formula & symmetry & system & functional & result \\
\hline
tetragonal Pb2HfSnO6 & P4/mmm, No. 123 & at 4 GPa & GGA-PBEsol & lattice parameter a 4.073 Å; unit-cell edge length c 8.076 Å; ρ 10.01 g cm⁻³; average nearest-neighbor distance ⟨dNN⟩ 2.191 Å; distance from hafnium to the closest atom in its first coordination shell 2.031 Å; d_max from Hf to its first coordination shell 2.036 Å \\
HfTa3Si4 & Pmmm & at 20 GPa & GGA-PBEsol & lattice parameter a 3.504 Å; cell parameter along the b axis 4.442 Å; unit-cell edge length c 7.363 Å; ρ 12.08 g cm⁻³; average nearest-neighbor distance ⟨dNN⟩ 2.535 Å; distance from hafnium to the closest atom in its first coordination shell 2.559 Å \\
trigonal Ga2AlP3 & P3m1, No. 156 & +2.4% biaxial strain parallel to (0001) & GGA-PBEsol & lattice parameter a 3.947 Å; unit-cell edge length c 18.66 Å; ρ 3.421 g cm⁻³; average nearest-neighbor distance ⟨dNN⟩ 2.364 Å; distance from gallium to the closest atom in its first coordination shell 2.358 Å; d_max from Ga to its first coordination shell 2.400 Å \\
Co3NiSi8 & R-3m & -2% uniaxial strain along [1-100] & GGA-PBE & lattice parameter a 3.745 Å; unit-cell edge length c 37.44 Å; ρ 4.972 g cm⁻³; average nearest-neighbor distance ⟨dNN⟩ 2.297 Å; distance from cobalt to the closest atom in its first coordination shell 2.282 Å; d_max from Co to its first coordination shell 2.339 Å \\